{"compound": "SnHfO4", "space_group": "Pmc21", "method": "PBE0, of the electrons alone, at long wavelengths", "linear birefringence": 0.240, "refractive index (RI)": 1.891}
{"compound": "SbBO3", "space_group": "Pc", "method": "HSE06, of the electrons alone, at long wavelengths", "linear birefringence": 0.264, "refractive index (RI)": 1.714}